Computed values

adsorbed Ir(acac)(CO)2 → adsorbed Ir(CO)2 + adsorbed acac on Ir(111) pre-covered by NH at 3.7 nm⁻² (1.61 nm² cell, acac: acetylacetonate) was studied in RPBE//rev-vdW-DF2 (remark: the layer has a lower arrangement that the search missed; the barrier may be far too high, as the path may not begin at the reactant's lowest pose; the layer rearranges into a higher form than its reference, and a lower one may exist; the search may have missed a lower arrangement of the layer; DFT didn't follow the whole path), where its Ea from the adsorbed reactant equals 1.73 eV, its transition-state energy relative to the gas-phase reactant equals 1.31 eV and its transition-state energy relative to that on the clean surface, both referenced to the gas phase equals 0.81 eV.
the reaction Al(N(CH3)2)(acac)* → Al(acac)* + N(CH3)2* on Al-terminated NiAl(100) (acac: acetylacetonate) was studied in r²SCAN+rVV10//rev-vdW-DF2 (remark: the same calculation in rev-vdW-DF2 missed its lab check), where its Ea from the adsorbed reactant equals 1.04 eV.
the reaction Mo(PhEt)2* → Mo(PhEt)* + PhEt* on Mo(110) precovered with 4.6 NH per nm² (1.75 nm² cell, PhEt: ethylbenzene) was studied in RPBE//rev-vdW-DF2 (remark: the path may rise further; only an estimate, as no saddle converged; the reactant is unbound in this method, so this means little), where its Ea from the adsorbed reactant equals 1.32 eV.
the reaction OH* → H* + O* on Co/Si-terminated CoSi2(110) was studied in RPBE//rev-vdW-DF2, where its Ea from the adsorbed reactant equals 0.85 eV.
the reaction (CH3)2NNH2* → N(CH3)2* + NH2* on Ru(0001) precovered with 2.9 CH2CHCH2 per nm² (1.02 nm² cell) was studied in optB88-vdW//rev-vdW-DF2 (remark: the same calculation in rev-vdW-DF2 missed its lab check on clean surfaces' barriers), where its Ea from the adsorbed reactant equals 0.41 eV and its transition-state energy relative to that on the clean surface, both referenced to the gas phase equals 0.77 eV.
Rh(CH2CHCH2)(CO)2* dissociation to Rh(CH2CHCH)(CO)2* + H* at the (100) surface of rhodium was studied in optB88-vdW//rev-vdW-DF2 (remark: the same calculation in rev-vdW-DF2 missed its lab check; it probably has a faster way to split), where its Ea from the adsorbed reactant equals 0.37 eV and its transition-state energy relative to the gas-phase reactant equals -3.22 eV.
Within RPBE//rev-vdW-DF2, cleavage of CO2* into CO* and O* on NiSi(111) with Ni/Si termination and 8.6 preadsorbed CO per nm² (slab cell with a surface area of 1.16 nm²) (remark: the layer rearranges into a higher form than its reference, and a lower one may exist; the reactant is unbound in this method, so this means little) is found to have an Ea from the adsorbed reactant of 0.45 eV.
SiHCl3(ads) → SiHCl2(ads) + Cl(ads) on Si-terminated TaSi2(10-12), N(CH3)2-precovered at 3.9 nm⁻² (slab cell with a surface area of 1.53 nm²) was studied in RPBE//rev-vdW-DF2 (remark: the barrier may be too low, as DFT didn't follow the whole path; the reactant is unbound in this method, so this means little), where its Ea from the adsorbed reactant equals 1.76 eV.
the decomposition of adsorbed CH2OH to adsorbed HCHO and adsorbed H on the nitrogen-terminated (10-11) face of ε-TaN was studied in RPBE//rev-vdW-DF2, where its Ea from the adsorbed reactant equals 0.35 eV.
the reaction Al(dmap)I2* → AlI2* + dmap* on Al/Cu-terminated η2-CuAl(001) (axes b < c < a) (dmap: 1-dimethylamino-2-propoxide) was studied in optB88-vdW//rev-vdW-DF2 (remark: the same calculation in rev-vdW-DF2 missed its lab check), where its Ea from the adsorbed reactant equals 0.81 eV and its transition-state energy relative to the gas-phase reactant equals -1.76 eV.
Within rev-vdW-DF2, the reaction Rh(Me-amd)(CO)* → Rh(Me-amd)* + CO* on Si-terminated MnP-type RhSi(011) (axes b < a < c) precovered with 15.2 Si per nm² (1.58 nm² cell, Me-amd: N,N'-dimethylacetamidinate) (remark: this method missed its lab check on clean surfaces' barriers; the surface itself rearranges; an adsorbed state may be short-lived; the barrier may be far too high, as the path may not begin at the reactant's lowest pose) is found to have an Ea from the adsorbed reactant of 0.94 eV.
Within optB88-vdW//rev-vdW-DF2, the reaction SiH2I2* → SiH2I* + I* on Si-terminated NbSi2(10-12) precovered with 7.8 CH3 per nm² (1.53 nm² cell) (remark: the same calculation in rev-vdW-DF2 missed its lab check on clean surfaces' barriers; the surface itself rearranges; an adsorbed state may be short-lived; it may split as it lands; the saddle has no imaginary mode on a rigid slab; the layer rearranges into a higher form than its reference, and a lower one may exist; may include a further rebuilding of the surface; an earlier saddle may be higher) is found to have an Ea from the adsorbed reactant of 0.93 eV.
Within r²SCAN+rVV10//rev-vdW-DF2, the elementary step SiH2Cl2* → SiH2Cl* + Cl* on the Si termination of tetragonal WSi2(112) at 6.4 nm⁻² Br precoverage (slab cell with a surface area of 1.24 nm²) (remark: the same calculation in rev-vdW-DF2 missed its lab check on clean surfaces' barriers; the surface itself rearranges; an adsorbed state may be short-lived; the layer has a lower arrangement that the search missed) is found to have an Ea from the adsorbed reactant of 2.03 eV.
Within RPBE//rev-vdW-DF2, AlF2I(ads) → AlF2(ads) + I(ads) on Al-terminated D023-ZrAl3(110) is found to have an Ea from the adsorbed reactant of 0.06 eV and a transition-state energy relative to the gas-phase reactant of -1.66 eV.
the reaction Ni(CH2CHCH2)(Cp)* → Ni(CH2CHCH)(Cp)* + H* on Ni-terminated δ-Ni2Si(100) (axes b < a < c) precovered with 2.9 N(CH3)2 per nm² (1.05 nm² cell) was studied in rev-vdW-DF2 (remark: this method missed its lab check on clean surfaces' barriers; the layer rearranges into a higher form than its reference, and a lower one may exist; an adsorbate's ring lies on the surface, and has nearly left its metal; the surface itself rearranges), where its Ea from the adsorbed reactant equals 0.69 eV.
Within rev-vdW-DF2, the reaction Si2Cl6* → 2 SiCl3* on Si-terminated IrSi(011) (axes b < a < c) precovered with 3.8 PF3 per nm² (slab cell with a surface area of 1.57 nm²) (remark: this method missed its lab check on clean surfaces' barriers; only an estimate, as no saddle converged) is found to have an Ea from the adsorbed reactant of 2.22 eV and a transition-state energy relative to the gas-phase reactant of 1.71 eV.
Within r²SCAN+rVV10//rev-vdW-DF2, the dissociation of adsorbed Si(CH3)3(N(C(CH3)(NCH3))(CH3)) into adsorbed Me-amd and adsorbed Si(CH3)3 on Ni(111) (Me-amd: N,N'-dimethylacetamidinate) (remark: the same calculation in rev-vdW-DF2 missed its lab check) is found to have an Ea from the adsorbed reactant of 1.03 eV and a transition-state energy relative to the gas-phase reactant of -0.84 eV.
the reaction Al(CH3)3Br* → Al(CH3)3* + Br* on Al-terminated Al3Ta(110) precovered with 8.6 C per nm² (1.4 nm² cell) was studied in optB88-vdW//rev-vdW-DF2 (remark: the same calculation in rev-vdW-DF2 missed its lab check on clean surfaces' barriers; the surface itself rearranges; the layer rearranges into a lower form than its reference; the layer has a lower arrangement that the search missed; counts from the reactant's rearranged layer; may include a further rebuilding of the surface), where its Ea from the adsorbed reactant equals 0.64 eV.
the reaction Cu(P(CH3)3)(Cp)* → Cu(P(CH3)3)* + (Cp)* on Al-terminated θ-CuAl2(001) precovered with 2.7 CH3CH(CH2)CH3 per nm² (slab cell with a surface area of 1.83 nm²) was studied in optB88-vdW//rev-vdW-DF2 (remark: the same calculation in rev-vdW-DF2 missed its lab check on clean surfaces' barriers; the surface itself rearranges; a bond is so stretched that an adsorbate may be little more than its pieces; the layer rearranges into a higher form than its reference, and a lower one may exist; the saddle has no imaginary mode on a rigid slab; the search may have missed a lower arrangement of the layer), where its Ea from the adsorbed reactant equals 0.12 eV.
CCHCHO* dissociation to CHCHC* + O* at the (111) surface of platinum was studied in RPBE//rev-vdW-DF2, where its Ea from the adsorbed reactant equals 2.22 eV.
the dissociation of adsorbed SiI2N(CH3)2 to adsorbed N(CH3)2 and SiI2 on Si-terminated HfSi(210) (lattice constants b < c < a) was studied in RPBE//rev-vdW-DF2 (remark: only an estimate, as no saddle converged), where its Ea from the adsorbed reactant equals 0.45 eV.
the reaction SiH3N(CH3)2* → N(CH3)2* + SiH3* on Si-terminated PtSi(011) (axes b < a < c) precovered with 15.8 Si per nm² (slab cell with a surface area of 1.58 nm²) was studied in rev-vdW-DF2 (remark: this method missed its lab check on clean surfaces' barriers; the surface itself rearranges; the search may have missed a lower arrangement of the layer; DFT didn't follow the whole path), where its Ea from the adsorbed reactant equals 0.26 eV, its transition-state energy relative to the gas-phase reactant equals -0.77 eV and its transition-state energy relative to that on the clean surface, both referenced to the gas phase equals 0.16 eV.
the reaction CH3CHCHC* → CH2CHCHC* + H* on Si-terminated hexagonal MoSi2(10-11) was studied in optB88-vdW//rev-vdW-DF2 (remark: the same calculation in rev-vdW-DF2 missed its lab check), where its Ea from the adsorbed reactant equals 1.27 eV.
dissociation of adsorbed ZrF into adsorbed Zr and F on Si-terminated ZrSi2(021), lattice axes ordered c < a < b was studied in rev-vdW-DF2 (remark: this method missed its lab check), where its Ea from the adsorbed reactant equals 1.68 eV.